DFT results

When the Mn_Nb defect in niobium tungsten molybdenum carbide (NbW₃Mo₂C₃) (space group P3m1) (1 in 4) is calculated with HSE06 hybrid DFT, the near-Fermi-level density of states (DOS, window half-width ≈ 0.4 eV) is 0.351 states/eV per atom.
We ran PET-OMat-S (machine-learned potential) on the Ta-Co-Cu compound Ta₂Co₃Cu₃ (space group Cm) (remark: without LO-TO splitting) and found that its highest-frequency Γ mode without LO–TO splitting is 246 cm⁻¹.